Computed values

| crystal | system | method | remark | stable charge state q at E_F = E_V (Si0.75Ge0.25) [e] | equilibrium charge state with E_F at the conduction band edge of Si0.75Ge0.25 [e] |
|---|---|---|---|---|---|
| regular Si-Si bond with added F near the interface of SiO2 on Si0.75Ge0.25(001) strained to Si | z = 1.6 Å into Si0.75Ge0.25, with z = 0 at interface 1 | DFT (r2SCAN) | one site in one model; shallow levels aren't counted; its depth differs with its charge | 1 | -1 |
| Ti_Si–H complex near the interface of HfO2/SiO2 on Si0.75Ge0.25(001) strained to Si | 3.2 Å below interface 1 on the Si0.75Ge0.25 side, top SiO2/Si0.75Ge0.25(001) interface | DFT (r2SCAN) | one site in one model; shallow levels aren't counted; the passivant doesn't stay bonded at the defect; includes a wider rearrangement of the stack | 1 | -1 |